DFT results

a-InGaZnO<sub>4</sub> model prepared by cooling at 3 K/ps, O atom (neighbours In at 2.07 Å (which has 6 O), In at 2.10 Å (5 O), In at 2.18 Å (5 O)), defect-free, quenched sample 2, 1 eV broadening, energy scale calibrated to ZnO's measured peak; r2SCAN with a full core hole (remark: not checked against measurements; a learned potential made the glass); peak absorption cross section at the oxygen K edge (1st peak out of 2) 1.11 Mb; oxygen K-edge photoabsorption cross section at peak 2 of 2 0.83 Mb